Calculated properties

Calculations on the (100) D0a NbNi$_{3}$ surface (6.3 Å film) with r²SCAN+rVV10 yield a density of states within about 0.2 eV of the Fermi level of 0.457 states/eV per atom. Calculations on a bromine-on-sulfur substitution (Br$_{\mathrm{S}}$) in a sheet of tungsten disulfide (WS$_{2}$) (1 in 24) with r²SCAN yield a lattice constant a of 3.198 Å, a height between the outermost atoms of 3.401 Å, a mean distance from the doped site to its 3 nearest neighbours of 2.646 Å and a change in area per atom of 0.977 %.